First-principles data

| Compound | Space group | System | Functional | Density of electronic states g(E) within roughly 0.4 eV on either side of the Fermi level [states/eV per atom] |
|---|---|---|---|---|
| orthorhombic Sc₆SiGeS₄ | No. 59 | 2 + 2 superlattice | HSE06 | 0.250 |
| monoclinic In₄HgSeTeS | No. 10 | 1 + 1 superlattice | LDA | 0.358 |
| MgZnPb2Bi4 | P4/mmm | 1 + 1 superlattice | PBEsol+D3(BJ) | 0.505 |
| Nb2Pd3Pt3 | Pmmn | 2 + 2 superlattice | BEEF-vdW | 0.541 |